Computed values

## Sc₃Ni₂Zn [P4/mmm], -2.4% (100) biaxial strain
WC results
DOS near EF (about ±0.2 eV): 0.639 states/eV per atom

## KAgO₂ [Pmmm]
HSE06 hybrid DFT results
E_f: -0.6 eV atom⁻¹

## Nb3Al3Si2C4 [P-3m1]
mBEEF results
atomic volume: 12 A^3/atom

## Sc₂InC [R3m]
DFT (PBEsol) results
remark: without LO-TO splitting
highest phonon wavenumber at q = 0 (without LO–TO splitting): 507 cm⁻¹

## Cr2MoFe [Fm-3m], on the lattice of V2MoFe
r2SCAN meta-GGA results
remark: doubtful
DOS near EF (about ±0.2 eV): 0.717 states/eV per atom
Fermi-surface average of vF: 2.450 10⁵ m/s
DOS spin polarization near EF: 44.61 %
maximum spin magnetic moment on a single atom: 3.063 Bohr magnetons

## Pb₃Sn₂S₃Se₂ [R3m], P = 2 GPa
DFT (PBEsol) results
frequency of the lowest Γ-point optical mode (negative values denote imaginary frequencies): 37.79 cm⁻¹

## Cd₂Mg₂SeTe₃ [Pmm2]
PET-OMat-S (machine-learned potential) results
atomic volume: 34 A^3/atom

## chalcopyrite-type ZnSnSb₂
SevenNet-0+D3(BJ) (machine-learned potential) results
remark: without LO-TO splitting
highest phonon wavenumber at q = 0 (without LO–TO splitting): 190 cm⁻¹

## Zr4AgGa [I422]
HSE06 hybrid DFT results
DOS near EF (about ±0.2 eV): 0.744 states/eV per atom

## Ba4SnSiSe8 [Pm]
DFT (PBEsol) results
remark: without LO-TO splitting
highest phonon wavenumber at q = 0 (without LO–TO splitting): 417 cm⁻¹

## TiFeIrIn [F4̄3m]
MACE-MPA-0 (machine-learned potential) results
maximum zone-centre vibrational frequency of the computational cell: 220.3 cm⁻¹

## Ba₂FeInO₆ [Fm3̄m]
PBEsol+SOC results
remark: not the ground state
net magnetization: 0.3 μB/atom

## TiCu₃ [Pm3̄m]
r2SCAN meta-GGA results
atomic volume: 13 A^3/atom

## Pb₆S₅ [C2/m], +2% (001) biaxial strain
DFT (PBEsol) results
DOS near EF (about ±0.4 eV): 0.206 states/eV per atom
strain energy: 2.716 meV/atom
direction-averaged in-plane stress σip (positive for tension): 0.807 GPa

## ZrAgAl [P6̄m2], +0.75% strain applied along the [0001] axis
BLYP results
frequency of the lowest Γ-point optical mode (negative values denote imaginary frequencies): 95.87 cm⁻¹

## Ir₃Co₂ [I4/mmm]
HSE06 hybrid DFT results
remark: doubtful
atomic volume: 14 A^3/atom

## ScRuGa₅ [P4/mmm]
r2SCAN meta-GGA results
DOS near EF (about ±0.2 eV): 0.334 states/eV per atom

## In2NP [P3m1], +1.5% biaxial strain in the (0001) plane
LAK results
atomic volume: 22 A^3/atom

## Ir₄PdAuZn₆ [I4/mmm]
DFT (PBEsol) results
atomic volume: 14 A^3/atom

## CdZn₂S₂Te [P3m1]
HISS results
calculated direct gap Eg,dir: 1.540 eV

## Ni4InGe3 [Im-3m]
mBEEF results
E_f: -0.1 eV atom⁻¹

## BaMgCu₂ [R3̄m]
DFT (PBEsol) results
atomic volume: 24 A^3/atom

## Ti₄GeC₂Sb [P6̄m2]
HSE03 results
calculated VBM–CBM gap: 0.0 eV

## Mg₅Se₃Te₂ [Imm2]
DFT (PBEsol) results
remark: without LO-TO splitting
highest phonon wavenumber at q = 0 (without LO–TO splitting): 298 cm⁻¹